Formula & Space group & Functional & Bulk modulus [GPa] \\
\hline
ordered SrIrZn₁.₅Cd₀.₅ & Pm, monoclinic & MACE-MPA-0 (machine-learned potential) & 53 \\
ordered Cu₂SiTe₂.₅S₀.₅ & Cm, monoclinic & PET-OMat-S (machine-learned potential) & 55 \\
YPd7 & Fm-3m & hybrid DFT (HSE06) & 147 \\
Hg₂MgTe₃ (mercury magnesium telluride) & Imm2, orthorhombic & DFT-PBEsol & 40 \\